bare β-Si3N4(0001), O atom (bonded to C and Si, and to Si of the surface; O-C 1.45 Å, O-Si 1.99 Å, O-surface Si 1.65 Å) of intact adsorbed Si(OEt)4, coverage 0.67 per nm² by HSE06 ΔSCF on r2SCAN+rVV10 geometries (remark: not checked against measurements; the surface is metastable, as it has a lower form; partly dissociated, with a bond stretched by over 18%) -> core-level O 1s binding-energy shift (relative to O bonded to C and Si in gaseous Si(OEt)4) 0.98 eV
amorphous mixed oxide of indium, gallium and zinc in the atomic proportions 1:1:2, O atom (bonded to 4 Zn; 3.70 Å from the defect) at interstitial H (charge +1; as a hydroxyl; nearest metals Zn at 2.4 Å, Zn at 2.6 Å, Ga at 2.6 Å, In at 2.8 Å and Ga at 2.8 Å) by r2SCAN (remark: not checked against measurements; a learned potential made the glass; without the cell's charged background, about 0.2 eV higher per unit of positive charge; with the core hole its sign may differ) -> initial-state O 1s binding-energy shift (relative to its element's mean in the defect-free film) -0.03 eV, initial-state O 1s binding-energy shift (relative to the same atom without the defect) 0.20 eV
gas-phase reaction RuOClF3 + HCl → RuOCl2F2 + HF by PBE0-D3(BJ)//ωB97X-D3(BJ) (remark: the same calculation in ωB97M-V missed its lab check on activation energies) -> activation enthalpy at 298 K (from separated reactants, singlet path) 27.6 kJ/mol
gaseous SbCl2(NEtMe), name: dichloro(ethylmethylamido)antimony by PBE0-D3(BJ)//ωB97X-D3(BJ) (remark: not checked against measurements; the ion is at best metastable) -> adiabatic ionization energy 7.87 eV
Cu in Fm-3m, ordered alloy with Zn on 1 of 16 Cu sites, neutral Cu15Zn cell of symmetry Im-3m, in tension along [110], other stresses relaxed by r2SCAN -> volume change (at 8.8% tensile strain) 1.5 %, volume change (at 10% tensile strain) 1.5 %
amorphous mixed oxide of indium, gallium and zinc in the atomic proportions 2:1:2, O atom (bonded to 2 Ga and 1 Zn at 1.83 to 1.96 Å), no defects, quench #7 by r2SCAN (remark: such values missed their lab check; a learned potential made the glass) -> quadrupole coupling C_Q of ¹⁷O 4.87 MHz, field-gradient asymmetry η 0.76
clean W(110) surface, W atom (in Cl3W; bonded to 3 Cl, and to 4 W of the surface) of the adsorbed product of the step WCl4* → WCl3* + Cl* (earlier: WCl5 dissociates at its bond to Cl), 0.88 nm⁻² coverage by PBEsol ΔSCF on r2SCAN+rVV10 geometries (remark: its lab check passed, but had no case like this; the product may have lower forms; less sure for a transition metal in a compound) -> core-level W 4f7/2 binding energy (from the Fermi level, calibrated to one measured line) 31.33 eV, core-level W 4f7/2 binding-energy shift (relative to the substrate's own line) -0.06 eV
free-standing fluorite (Fm-3m) CeO2(111) slab with 5 cation layers, with 3 adsorbed HCl per face in a 51 Å² surface unit cell by r2SCAN+rVV10 (remark: not checked against measurements; sensitive to the arrangement of H) -> magnitude of the difference between its faces' vacuum levels 0.00 eV, change in ionisation energy from the bare film (from the bulk band edge, mean of both faces) 1.75 eV
bare TiN(100) surface, ordered monolayer of the phosphonic acid C6H6F9O3P (R-PO(OH)2 → RPO3H* + ½ H2, R = 1H,1H,2H,2H-perfluorohexyl) by rev-vdW-DF2 (remark: this kind of calculation missed its lab check) -> packing density with the lowest energy per molecule (out of 2.8, 3.2 and 3.74) 3.74 molecules/nm²
the reaction BH2OC(CF3)(CHC(CF3)(O))* → hfac* + BH2* on Rh(100), hfac: hexafluoroacetylacetonate by harmonic transition-state theory on RPBE//rev-vdW-DF2 (remark: a lower, chelated state may have been missed) -> log10 of the forward rate constant in s⁻¹ (200 °C) 6.1, log10 of the forward rate constant in s⁻¹ (300 °C) 7.3, log10 of the forward rate constant in s⁻¹ (400 °C) 8.1
thermal Cp2Co + CH3OH ALD process for Co on the Co(0001) surface, doses: 10 Pa for 2 s then 100 Pa for 10 s, with 5 s purges by a mean-field microkinetic model on RPBE//rev-vdW-DF2 (worse than guessing on published processes) (remark: this model missed its lab check; the model has no sink for the precursor's carbon, so any that stays limits growth; saturation is unsure, as dense layers rebuild the surface; no growth of Co; that may be false, as this functional puts deposition too far uphill) -> net Co growth per cycle (100 °C) 0.00 atoms/nm², net Co growth per cycle (200 °C) 0.00 atoms/nm², net Co growth per cycle (300 °C) 0.00 atoms/nm², net Co growth per cycle (400 °C) 0.00 atoms/nm²
hydroxylated monoclinic HfO2(001) at a bridging-OH density of 7.6 nm⁻², ordered monolayer of the aminosilane C10H17NSi (O-H* + R-SiMe2(NMe2) → O-SiMe2R* + HNMe2, R = phenyl), 2-molecule cell, 2.53 molecules/nm² by BEEF-vdW on rev-vdW-DF2 geometries (remark: this kind of calculation missed its lab check; such changes were mostly too negative) -> change in work function on coating (the step in the vacuum level, with no band bending) -0.44 eV
amorphous mixed oxide of indium, gallium and zinc in the atomic proportions 5:1:6, Zn atom (neighbours O at 1.94, 1.99 and 2.14 Å; H at 1.58 Å; nearest metal Zn at 2.77 Å; 1.58 Å from the defect) at an O vacancy with one H 3.7 Å away (charge -1; as H on metal; the missing O was bonded to 2 In and 2 Zn; the metals nearest to the vacant site are Zn at 1.8 Å, In at 2.0 Å, Zn at 2.3 Å, In at 2.7 Å and In at 3.4 Å) by HSE06 ΔSCF on r2SCAN geometries (remark: not checked against measurements; a learned potential made the glass; it may ionize in a larger cell; metals trap two of the electrons, and in HSE06 such forms are almost never as stable as charge +1; without the cell's charged background, about 0.2 eV higher per unit of positive charge) -> core-level Zn 2p binding-energy shift (relative to its element's mean in the defect-free film) 0.03 eV
amorphous mixed oxide of indium, gallium and zinc in the atomic proportions 1:1:4, O atom (neighbours Zn at 1.92 Å (which has 4 O), Zn at 1.97 Å (4 O), Zn at 2.03 Å (3 O), Zn at 2.04 Å (4 O); 3.44 Å from the defect) at an O vacancy (charge 0; the missing O was bonded to 4 Zn; nearest metals Zn at 1.6 Å, Zn at 1.9 Å, Zn at 1.9 Å, Zn at 3.0 Å and In at 3.6 Å), spectral broadening 1 eV, measured ZnO peak used as the energy calibration standard by LAK with a full core hole on r2SCAN geometries (remark: such values missed their lab check; a learned potential made the glass) -> onset of the O K-edge absorption (where the cross-section reaches 0.25 Mb) 531.94 eV, centroid of the O K-edge absorption (over 528 to 548 eV) 538.28 eV, peak energy of the O K-edge absorption (1st of 2 peaks) 535.8 eV, peak energy of the O K-edge absorption (2nd of 2 peaks) 545.4 eV
aluminum antimonide in F-43m, #216, Al primary knock-on atom (PKA), primary knock-on atom with 4 bonds to Sb, directed along [-1 0.15 0.55], 46° from head-on with a bonded neighbor, aimed 1.2 Å wide of the Sb atom 5.0 Å ahead, 144-atom system at 0 K by r2SCAN molecular dynamics -> greatest kinetic energy of any other atom (after a recoil of 18.8 eV) 3.8 eV, greatest kinetic energy of any other atom (after a recoil of 20.6 eV) 4.7 eV
monoclinic ZrO2 in P21/c, Ca on Zr's site next to a vacancy of O, charge -1, spin 1/2, on the O site with 3 Zr at a mean 2.09 Å, about C1 symmetry, nucleus: O with 4 Zr at 2.10 to 2.27 Å, 4.97 Å from the atom with the most spin by HSE06 -> principal ¹⁷O hyperfine value (smallest in size) -5.29 MHz, principal ¹⁷O hyperfine value (middle in size) -5.41 MHz, principal ¹⁷O hyperfine value (largest in size) -9.25 MHz, core-polarization part of the isotropic ¹⁷O hyperfine coupling 0.71 MHz